DFT results

NbMnFeSn intermetallic [F-43m] | r2SCAN | magnetic moment: 0.00 Bohr magnetons per atom
potassium lithium manganese chloride K3LiMn2Cl9 [P-3m1] | r2SCAN+U | density of states at the Fermi level: 0.14 per eV per atom
iron nickel arsenide FeNi3As2 [P-1] | r2SCAN | magnetic moment: 0.00 Bohr magnetons per atom
radium zinc niobium oxide Ra3ZnNb2O9 [P-3m1] | r2SCAN shifted to the HSE06 gap | zero-frequency electronic refractive index: 2.15 | electronic dielectric constant: 4.63 | optical constant n at 589 nm: 2.21 | birefringence in the long-wavelength limit: 0.020 | double refraction for 589 nm light: 0.022 | Abbe number V_d: 28
Ti5FeNi4 intermetallic [P4/mmm] | r2SCAN | average partial charge on titanium by Bader partitioning: 1.29 e | average partial charge on iron by Bader partitioning: -1.25 e | average partial charge on nickel by Bader partitioning: -1.30 e
LaTeBr [Pnma] | r2SCAN+rVV10 | electric field gradient V_zz at La: 1.02 ×10²¹ V/m² | η_Q(La): 0.37 | absolute value of eQV_zz/h at the lanthanum nucleus: 5.11 MHz | position of the highest-frequency peak in the lanthanum NQR spectrum: 1.08 MHz | electric field gradient V_zz at Te: -8.21 ×10²¹ V/m² | η_Q(Te): 0.16
SnNb4C2S [P-6m2] | r2SCAN | hyperbolic window width: 0.00 eV | average imaginary part of the interband relative permittivity (800–2500 nm): 46
copper manganese chromium selenide CuMnCr4Se8 [F-43m] | r2SCAN+SOC | orbital moment per Cu atom (M ∥ a): 0.008 μB | orbital moment per Mn atom (M ∥ a): 0.014 μB | orbital moment per Cr atom (M ∥ a): -0.008 μB
Ti4ON [I41md] | r2SCAN | spectral reflectance R(λ) at 450 nm: 49 % | spectral reflectance R(λ) at 550 nm: 53 % | spectral reflectance R(λ) at 633 nm: 52 % | spectral reflectance R(λ) at 650 nm: 53 %
CaMgGa4 intermetallic [P-6m2] | r2SCAN | C11: 113 GPa | C12: 57.7 GPa | C13: 28.0 GPa | C33: 85.4 GPa | C44: 43.0 GPa
EuLa2B2N4 [Immm] | r2SCAN | formation enthalpy: -1.42 eV/atom
potassium technetium iodide K2TcI6 [P21/c] | r2SCAN+rVV10 | calculated band gap: 1.35 eV
RhIr intermetallic [C2/m] | r2SCAN | Im ε_inter at ħω = 3 eV: 16 | Im ε_inter at ħω = 5 eV: 4.1
CaScAl2 intermetallic [P4/mmm] | r2SCAN | average partial charge on calcium by Bader partitioning: 1.24 e | average partial charge on scandium by Bader partitioning: 1.32 e | average partial charge on aluminum by Bader partitioning: -1.28 e
ordered NaSn0.5Ge0.5P [P3m1] | r2SCAN+rVV10 shifted to the HSE06 gap | zero-frequency electronic refractive index: 3.05 | electronic dielectric constant: 9.32 | optical constant n at 589 nm: 3.66 | birefringence in the long-wavelength limit: 0.373 | double refraction for 589 nm light: 0.467 | energy at which direct absorption first reaches 1 per micrometre: 1.91 eV
Zr3Au4Al2 intermetallic [C2/m] | r2SCAN | density of states at the Fermi level: 0.45 per eV per atom